{"compound": "orthorhombic KTlC4", "space_group": "No. 65", "method": "r²SCAN+rVV10, from the optical spectrum", "plasma energy of the free electrons [eV]": 3.83}
{"compound": "trigonal OsBeGe", "space_group": "No. 153", "method": "r2SCAN meta-GGA", "energy of formation [eV/atom]": -0.2}
{"compound": "tetragonal TiVH3", "space_group": "No. 129", "method": "r2SCAN meta-GGA", "energy above competing phases [meV/atom]": 14, "states at Fermi level [per eV per atom]": 0.28}
{"compound": "monoclinic KBr2(ClO2)", "space_group": "No. 5", "method": "r2SCAN meta-GGA", "density [g/cm³]": 2.58, "energy above competing phases [meV/atom]": 273, "cohesive energy [eV/atom]": 2.23}